formula; space group; theory; electrons per atom (filled shells, Nd 5d); band centre from the valence band top (filled shells, Nd 5d) [eV]; electrons per atom (filled shells, P 3p); band centre from the valence band top (filled shells, P 3p) [eV]; electrons per atom (filled shells, O 2p); band centre from the valence band top (filled shells, O 2p) [eV]
neodymium pentaphosphate; Pmna; DFT (r2SCAN); 1.1; -3.65; 1.1; -5.91; 4.9; -3.00